Crystal, Space group, Theory, Result, measured
OsV15B16, "Pm, #6", r²SCAN, density 6.48 g/cm³; energy above competing phases 18 meV/atom; cohesive energy 6.40 eV/atom; states at Fermi level 0.31 per eV per atom, -
thortveitite (scandium disilicate), "C2/m, #12", r²SCAN, density 3.39 g/cm³; energy above competing phases -31 meV/atom; cohesive energy 6.83 eV/atom, density 3.3 g/cm³ (thortveitite)
InTeS, "P21/c, #14", r2SCAN+rVV10, density 5.50 g/cm³; energy above competing phases 58 meV/atom; cohesive energy 3.24 eV/atom, -
InCsO2, "I-42d, #122", r²SCAN, density 5.53 g/cm³; energy above competing phases 2 meV/atom; cohesive energy 3.87 eV/atom, -
L12 Ni3Fe, "Pm-3m, #221", r²SCAN, density 8.87 g/cm³; energy above competing phases -29 meV/atom; cohesive energy 4.79 eV/atom; states at Fermi level 0.61 per eV per atom, -
Sc5Si6, "Cmmm, #65", r²SCAN, density 3.34 g/cm³; energy above competing phases 29 meV/atom; cohesive energy 5.13 eV/atom; states at Fermi level 0.37 per eV per atom, -
Ti6Li2NaB14, "R-3m, #166", r²SCAN, density 3.48 g/cm³; energy above competing phases 13 meV/atom; cohesive energy 6.08 eV/atom; states at Fermi level 0.10 per eV per atom, -
Pd4Pt2Au3Bi, I4/mmm, r2SCAN+rVV10, density 16.37 g/cm³; energy above competing phases 41 meV/atom; cohesive energy 4.51 eV/atom; states at Fermi level 0.58 per eV per atom, -